First-principles data

formula  system  theory  remark  result
Pca2_1 ZrO2:(La,Ce) with 12.5% La and 6.25% Ce on the cation sublattice and 3.12% charge-compensating V_O on the O sublattice  fully relaxed, single Zr26La4Ce2O62 SQS  HSE06  the polar phase is strongly distorted  ⟨ε^S⟩, static relative permittivity 29.9; clamped static relative permittivity along a (long axis) 25.0; static dielectric constant along b at fixed strain 29.8; static k value along the polar c axis at fixed strain 35.1
strontium and molybdenum co-doped ZrO2, monoclinic P21/c polymorph, 3.12% and 3.12% of cation sites respectively  fully relaxed, single Zr30SrMoO64 SQS  r2SCAN  -  ⟨ε^S⟩, static relative permittivity 21.3; lowest principal static dielectric constant at constant strain 17.2; second-largest principal static permittivity at constant strain 22.4; maximum principal static dielectric constant, strain-clamped 24.3